| formula | symmetry | system | functional | remark | result |
|---|---|---|---|---|---|
| base-centered orthorhombic (BCO) titanium nickelide | - | isolated V solute atom | r2SCAN | it replaces Ti; with a chemical potential of -0.27 eV for the replaced atom | E_sol relative to the pure solute element 0.47 eV |
| L10 platinum manganese | - | isolated Sc solute atom | r2SCAN | it replaces Mn; with a chemical potential of -1.23 eV for the replaced atom | E_sol relative to the pure solute element -1.98 eV |
| delta-AuSn | P63/mmc | dilute Ge solute | r2SCAN | it replaces Sn; with a chemical potential of -0.26 eV for the replaced atom | E_sol relative to the pure solute element 0.34 eV |
| CaAu3Ga | Pa-3 | dilute Sn solute | r2SCAN | it replaces Ga; with a chemical potential of -0.59 eV for the replaced atom | E_sol relative to the pure solute element -0.09 eV |
| Ba4Si23 | Pm-3n | isolated Sr solute atom | r2SCAN | it replaces Ba; with a chemical potential of -1.37 eV for the replaced atom | E_sol relative to the pure solute element -1.64 eV |
| monostrontium ruthenate | Pnma | dilute F atom occupying an O lattice site | r2SCAN | with a chemical potential of -1.98 eV for the replaced atom | E_sol relative to the pure solute element -2.75 eV |
| SrSn3 | R-3m | dilute Al solute | r2SCAN | it replaces Sn; with a chemical potential of 0.0 eV for the replaced atom | E_sol relative to the pure solute element 0.51 eV |
| trinickel boride | Pnma | isolated Si solute atom | r2SCAN | it replaces B; with a chemical potential of -0.97 eV for the replaced atom | E_sol relative to the pure solute element -0.78 eV |
| Mo | Im-3m | dilute Cu solute | r2SCAN | it replaces Mo | E_sol relative to the pure solute element 1.12 eV; enthalpy of dissolution per solute atom at saturation 1.12 eV; ΔV -3.2 Å³ per solute atom; binding energy Eb of the most strongly bound adjacent solute–vacancy pair 0.17 eV |
| MgNi2Sn | Fm-3m | dilute Au solute | r2SCAN | it replaces Sn; with a chemical potential of -0.49 eV for the replaced atom | E_sol relative to the pure solute element -0.05 eV |
| D023 MnPd3 | I4/mmm | dilute Fe solute | r2SCAN | it replaces Mn; with a chemical potential of -1.28 eV for the replaced atom | E_sol relative to the pure solute element -0.40 eV |
| Mn3B4 | Immm | dilute Zn solute | r2SCAN | it replaces Mn; with a chemical potential of -0.86 eV for the replaced atom | E_sol relative to the pure solute element 1.50 eV |
| Au2SrSi2 | I4/mmm | isolated As solute atom | r2SCAN | it replaces Si; with a chemical potential of 0.0 eV for the replaced atom | E_sol relative to the pure solute element -0.43 eV |
| Zn7Nb6 | R-3m | isolated Mn solute atom | r2SCAN | it replaces Zn; with a chemical potential of -0.38 eV for the replaced atom | E_sol relative to the pure solute element 0.09 eV |
| WC-type molybdenum monophosphide | - | isolated Fe solute atom | r2SCAN | it replaces Mo; with a chemical potential of -1.16 eV for the replaced atom | E_sol relative to the pure solute element 0.31 eV |
| hexagonal dipalladium silicide | - | isolated Au solute atom | r2SCAN | it replaces Pd; with a chemical potential of -1.02 eV for the replaced atom | E_sol relative to the pure solute element -0.07 eV |
| NbTi3N4 | Pm-3m | isolated Sr solute atom | r2SCAN | it replaces Ti; with a chemical potential of -2.86 eV for the replaced atom | E_sol relative to the pure solute element 1.29 eV |
| tetragonal Nb5Ge3 | - | isolated P solute atom | r2SCAN | it replaces Ge; with a chemical potential of -1.01 eV for the replaced atom | E_sol relative to the pure solute element -1.80 eV |
| C54 TiSi2 | Fddd | dilute Zn solute | r2SCAN | it replaces Si; with a chemical potential of 0.0 eV for the replaced atom | E_sol relative to the pure solute element 1.10 eV |
| HfPdSb | Pnma | dilute Mn solute | r2SCAN | it replaces Pd; with a chemical potential of -0.97 eV for the replaced atom | E_sol relative to the pure solute element -0.01 eV |
| NiPt3 | P4/mmm | dilute Zn solute | r2SCAN | it replaces Ni; with a chemical potential of -0.31 eV for the replaced atom | E_sol relative to the pure solute element -1.13 eV |
| fct PtCo | - | isolated In solute atom | r2SCAN | it replaces Co; with a chemical potential of -0.1 eV for the replaced atom | E_sol relative to the pure solute element -0.51 eV |
| molybdenum hemicarbide | P-31m | isolated Ru solute atom | r2SCAN | it replaces Mo; with a chemical potential of -0.02 eV for the replaced atom | E_sol relative to the pure solute element 0.72 eV |
| dititanium carbide | Fd-3m | isolated Si solute atom | r2SCAN | it replaces C; with a chemical potential of -2.26 eV for the replaced atom | E_sol relative to the pure solute element 1.08 eV |